DFT results

- migration of the N atom deeper into Mo at its (111) surface, starting at the energetically preferred surface site and ending at the preferred site in the first 2.15 Å below the surface, 1.9 N atoms/nm²: rev-vdW-DF2 Ea (overall, without ZPE) 2.99 eV, ΔE_ZPE (transition state minus initial state) 0 eV, frequency prefactor evaluated at 300 °C 5.2e+12 s⁻¹
- amorphous 3:1:1 indium-gallium-zinc oxide, In atom (bonded to 6 O at 2.10 to 2.28 Å), sample 3, generated by quenching, no defect introduced: r2SCAN meta-GGA (remark: such values missed their lab check, which had only other elements; a learned potential made the glass) quadrupole coupling constant C_Q of ¹¹⁵In -212 MHz, quadrupolar asymmetry parameter ηQ 0.54
- S on the Si site at the coincidence interface between tetragonal MoSi₂(110) and N-terminated TaN(0001) in the WC structure, Γ = 1/0.71 atoms/nm², 4:9 interface supercell, twisted by 0.1°, TaN lattice strained 2.8% and 2.5%: RPBE (remark: the same calculation in r2SCAN missed its lab check; an idealized interface, with no sites tried inside the TaN; the fracture surfaces are metastable) Rice-Wang change in cleavage work per impurity atom (negative when embrittling), impurity left on the MoSi₂ side of the cleaved interface -2.87 eV
- gaseous SbH2(tBu), name: (tert-butyl)dihydridoantimony: CCSD(T)//ωB97X-D3(BJ) (remark: not checked against measurements; the ion is at best metastable) adiabatic EA -0.52 eV, E(neutral) − E(anion) at the anion's equilibrium geometry 0.54 eV
- amorphous ZrO₂ film on amorphous Al₂O₃, Zr atom (bonded to 6 O at 1.98 to 2.23 Å; 2.8 Å from the defect's centre; 1.1 Å into the amorphous ZrO2 from the interface) at interstitial H (charge +1; at the interface) in a stack: r2SCAN ΔSCF on HSE06 geometries (remark: atoms' shifts narrowly missed their lab check; one small model of the interface) Zr 3d core-electron binding energy shift (ΔCEBE), zeroed at the interior average of the amorphous ZrO₂ film without the defect 0.51 eV
- cubic tungsten in Im3̄m, boron atoms inserted at random interstitial positions, 12.0 for every 100 atomic sites of the perfect crystal: r2SCAN on PBEsol geometries approximate W share of the projected DOS at the Fermi level 98 %, approximate B share of the projected DOS at the Fermi level 2 %
- gaseous BCl2(NMe3)⁻, singlet, in loosely held pieces, anion of: dichloro(trimethylamine)boron: ωB97X-D3(BJ) E_ZPE 3.389 eV
- wurtzite AlN with 16.7% Sc on the cation sublattice, (0001)-oriented film at -2% biaxial strain, single Al₄₀Sc₈N₄₈ special quasirandom structure, lowest unconstrained polarization-switching path found for 48 formula units: r2SCAN+rVV10 (remark: not checked against measurements) ΔEsw (switching barrier) 87.0 meV per formula unit